DFT results

At the RPBE level, the monoclinic Fe$_2$Pt$_3$Al (11$\bar{2}$) surface (C2/m, #12) (slab: large) shows an adsorption energy of O by RPBE of -0.04 eV. At the DFT-r2SCAN level, hexagonal Mg$_2$Cu$_3$Ge (P6$_3$/mmc, #194) shows a density of 5.96 g/cm³, an energy above competing phases of -36 meV/atom, a cohesive energy of 3.38 eV/atom and a states at Fermi level of 0.21 per eV per atom. At the r²SCAN+rVV10 level, orthorhombic CsAsS$_6$ (Pmn2$_1$, #31) shows a shear modulus of 5 GPa and a Young's modulus of 13 GPa. At the r²SCAN+rVV10 level, the rhombohedral CaZnPbAs$_2$ (11$\bar{2}$0) surface (R3m, #160) shows a surface energy of 0.88 J/m². According to r²SCAN+rVV10, orthorhombic Pb$_2$InTe$_2$I (Cmcm, #63) has a net moment of 0.00 μB per atom. According to r²SCAN+U+rVV10, LiV2SbOF14 (Cc) has a barrier to sliding of 1.32 meV/Å². According to DFT-r2SCAN, Gd8MnTa7O32 (C2) (remark: the magnetic order is undecided) has a largest atomic moment of 6.88 μB, a magnetisation of 0.04 T and a lead of parallel spins over the best other order of -1 meV per magnetic atom. According to DFT-HSE06, monoclinic Rb$_2$TeO$_3$ (P2$_1$/c, #14) has a calculated least direct gap of 5.08 eV. At the r²SCAN+rVV10 level, monoclinic K$_2$TiS$_3$ (C2/c, #15) shows a bulk modulus of 31 GPa. According to DFT-r2SCAN, hexagonal TiW$_2$C$_3$ (P6$_3$/mmc, #194) has a net moment of 0.00 μB per atom. According to the study of a defect (r²SCAN, against HSE06's band edges, with one trapped carrier's self-interaction removed), a beryllium substitutional on aluminum in chalcopyrite LiAlTe$_2$ has a defect's formation energy in mid-gap, under the growth that favours it of 0.01 eV. According to HSE06+D3, orthorhombic ScAlTe$_3$ (Cmc2$_1$, #36) has a calculated band gap of 1.23 eV. According to DFT-HSE06, orthorhombic Bi$_2$TiO$_5$ (Cmc2$_1$, #36) has a calculated least direct gap of 3.89 eV and a calculated band gap with spin-orbit coupling of 3.61 eV. According to DFT-r2SCAN, cubic Ba$_3$NTe (Pm$\bar{3}$m, #221) has a volume of 32.9 Å³ per atom. At the r²SCAN+rVV10 level, the trigonal Ti$_{15}$S$_{28}$ (0001) surface (P$\bar{3}$, #147) shows a surface energy of 0.19 J/m². According to DFT-PBEsol, Rh2TiIn (C2/m) has a density of 9.99 g/cm³ and a states at Fermi level of 0.30 per eV per atom. At the DFT-r2SCAN level, WMn11P23N (P1) shows a calculated band gap of 0.00 eV. At the DFT-r2SCAN level, the (001) surface of WSi2 (Fddd) shows a work function of 4.15 eV. As measured, WSi2 (I4/mmm) has a work function of 4.7 eV (300 K). At the DFT-r2SCAN level, a neutral beryllium-site vacancy in orthorhombic SrIr$_2$BeB (Fdd2, #43) (Be-rich conditions) shows a defect formation energy of 2.30 eV. According to DFT-r2SCAN, Hf3PtB4 (P-6m2) has a volume of 12.0 Å³ per atom. According to HSEsol, Mg5Be11Ga2Te18 (P1) has a net moment of 0.00 μB per atom. According to DFT-r2SCAN, tetragonal ScTi$_2$N$_3$ (P4/nmm, #129) has an energy of formation of -2.00 eV per atom. According to r²SCAN+rVV10, the (001) surface of ZrS (P4/nmm) has a surface energy of 0.58 J/m². According to r²SCAN+rVV10, against HSE06's band edges, a nitrogen substitutional on selenium in triclinic MgInAl$_2$AsSe$_4$ (P1, #1) has a N's acceptor level above the valence-band top of 0.83 eV and a defect's deepest level, from the nearer band edge of 0.83 eV. According to DFT-r2SCAN, hexagonal Hf$_7$Al$_3$B$_{20}$ (P$\bar{6}$m2, #187) has a volume of 9.7 Å³ per atom. According to r²SCAN+rVV10, monoclinic CsK$_3$Si$_2$As$_4$ (C2/m, #12) has a volume of 30.6 Å³ per atom. At the DFT-r2SCAN level, cubic HgAl$_2$O$_4$ (Fd$\bar{3}$m, #227) shows an electronic permittivity by r2SCAN of 4.07. At the DFT-HSE06 level, cubic Ca$_4$SnAs$_4$ (P$\bar{4}$3n, #218) shows a calculated least direct gap of 1.28 eV and a calculated band gap with spin-orbit coupling of 1.18 eV. At the DFT-r2SCAN level, rhombohedral Ba$_2$Ca$_2$Ni$_{13}$ (R$\bar{3}$m, #166) shows a shear modulus of 13 GPa and a Young's modulus of 35 GPa. According to DFT-r2SCAN, KPO3 (P213) (face: (1 0 0)) has a surface energy of the lowest termination of (100) of 0.35 J/m². At the r²SCAN+rVV10 level, the olivine-type Mn$_2$GeTe$_4$ (001) surface (remark: perhaps lowered by a distortion) shows a surface energy of 0.51 J/m². At the DFT-r2SCAN level, monoclinic KLiGdF$_5$ (P2$_1$/c, #14) shows a bulk modulus of 53 GPa.